According to r2SCAN, monoclinic O<sub>5</sub>Y<sub>2</sub>Zr (P2<sub>1</sub>/c) has a density ρ of 5.40 g/cm³, a signed distance to the hull of all other phases (positive above) of 53 meV/atom and a cohesive energy of 7.31 eV per atom.

At the r2SCAN level, triclinic Ba<sub>2</sub>O<sub>13</sub>Y<sub>2</sub>Zn<sub>8</sub> (P1) shows a net magnetization of 0.00 μB/atom.